Calculations on NiFeO(AsO$_4$) (No. 91) with r2SCAN+U yield a volume of 11.8 Å^3/atom.
Calculations on the nickel palladium bromide Ni$_2$PdBr$_6$ (No. 10) with r2SCAN+rVV10 yield a formation enthalpy of -0.58 eV/atom.
Calculations on orthorhombic F₂I₂Ti (Immm, No. 71) with HSE yield a theoretical electronic band gap of 1.31 eV.
With r2SCAN+rVV10, we obtain for Cs$_2$PoF$_6$ (No. 225) a shear elastic modulus of 5 GPa and a Young's modulus of 15 GPa.
With r²SCAN, we obtain for the zirconium beryllium carbide Zr$_2$BeC$_2$ (No. 160) a magnetization M of 0.00 μB/atom.
With r²SCAN, we obtain for K$_3$LiSb$_4$O$_{12}$ (No. 146) a formation enthalpy of -1.78 eV/atom.
With r²SCAN, we obtain for NaTlF4 (I41/amd) (remark: without LO-TO splitting) a highest phonon wavenumber at q = 0 (without LO–TO splitting) of 448 1/cm.
Calculations on the strontium iridium phosphide SrIr$_2$P$_2$ (No. 154) with r²SCAN yield a density of 9.54 g/cm3, a signed distance to the hull of all other phases (positive above) of -100 meV atom⁻¹ and an energy of cohesion of 5.60 eV/atom.